CdLi2SiS4 (space group I-4, No. 82) (uniaxial [001] strain of -2%) was studied in PBE+D3(BJ), where its strain energy equals 0.712 meV/atom and its uniaxial stress (tension positive) equals -0.521 GPa.
the calcium manganese vanadium oxide CaMn2V2O7 (space group Cmc2_1, No. 36) was studied in PBE+U, where its formation energy equals -2.5 eV/atom.
the lutetium scandium tantalum selenide LuScTa2Se8 (space group Cm, No. 8) ((010) plane strained biaxially by -3%) was studied in DFT-PBE, where its largest Se–ligand distance in the first coordination shell equals 2.825 Å and its (010) out-of-plane strain equals 1.911 %.
Within DFT-PBE, the tantalum vanadium niobium oxide Ta2VNbO10 (space group Amm2, No. 38) (pressurized to 20 GPa) (remark: doubtful) is found to have an effective mass of electrons of 2.36 m0.